First-principles data

| Compound | Symmetry | Case | Theory | Remark | Result |
|---|---|---|---|---|---|
| ScIn5N6 | P31m | C substituting for N (site 2 of 3), 1 in 18 | r2SCAN | - | lattice constant a 6.154 Å; lattice constant c 5.703 Å; mean distance from the doped site to its 4 nearest neighbours 2.204 Å; change in volume per atom 0.617 % |
| orthorhombic Tl₂PdClBr₃ | Amm2, No. 38 | neutral V_Tl defect, pure-element reservoirs, 28-atom supercell | SCAN | doubtful: it includes the strain energy of another functional's geometry | formation energy 2.41 eV |